Simulation summary

Q: What does r2SCAN+rVV10 give for the etch step (*Ge)(*GeF)2GeF + HF(g) → (*GeF)2GeF2 + *GeH (HF breaking the Ge-Ge back bond) on F-covered Ge(110) with one adatom bound to each topmost Ge (1.36 nm² cell)?
A: The Ge-F distance at the transition state (a bond that the reaction forms) is 2.16 Å, the Ge-H distance at the transition state (a bond that the reaction forms) is 2.44 Å, the scissile F–H bond length in the transition structure is 0.96 Å and the TS bond distance of the Ge–Ge bond cleaved in the reaction is 4.00 Å.